Computed values

tantalum(110) on hafnium oxide (−111) (baddeleyite type) was studied in r2SCAN+rVV10, where its interfacial separation equals 1.50 Å.
Within r2SCAN+rVV10, titanium(0001) on δ-MoN-type molybdenum mononitride (10−11) is found to have an interfacial separation of 1.42 Å.
copper(111) on rock salt-type strontium oxide (110) was studied in r2SCAN+rVV10, where its interfacial separation equals 2.36 Å.
cobalt aluminide (110) on rhombohedral perovskite-type lanthanum aluminate (11−20) was studied in r2SCAN+rVV10, where its interfacial separation equals 2.27 Å.
Within r2SCAN+rVV10, Pd(001) on ScPO4(100) (zircon structure) is found to have an interfacial separation of 1.97 Å.
nickel(111) on scheelite-type lead tungstate (001) was studied in r2SCAN+rVV10, where its interfacial separation equals 1.53 Å.
Rh(001) on MgGa2O4(001) (spinel structure) was studied in r2SCAN+rVV10, where its interfacial separation equals 2.20 Å.
Within r2SCAN+rVV10, indium(101) on lithium niobate-type lithium tantalate (11−20) is found to have an interfacial separation of 2.22 Å.
Within r2SCAN+rVV10, Pd(001) on ScN(001) (rock salt structure) is found to have an interfacial separation of 2.25 Å.
bismuth(0001) on monoclinic tungsten trioxide-type tungsten trioxide (010) was studied in r2SCAN+rVV10, where its interfacial separation equals 1.87 Å.
Within r2SCAN+rVV10, W(110) on PtCoO2(11−20) (delafossite structure) is found to have an interfacial separation of 1.88 Å.
platinum(111) on fluorite-type cadmium fluoride (111) was studied in r2SCAN+rVV10, where its interfacial separation equals 2.31 Å.
niobium(110) on rock salt-type magnesium oxide (110) was studied in r2SCAN+rVV10, where its interfacial separation equals 2.19 Å.
titanium aluminide (101) on bixbyite-type scandium oxide (110) was studied in r2SCAN+rVV10, where its interfacial separation equals 1.27 Å.
CuAu(101) on ζ-Fe2N-type dimolybdenum carbide (101) was studied in r2SCAN+rVV10, where its interfacial separation equals 1.93 Å.
Within r2SCAN+rVV10, vanadium(110) on K2NiF4-type strontium orthotitanate (001) is found to have an interfacial separation of 2.25 Å.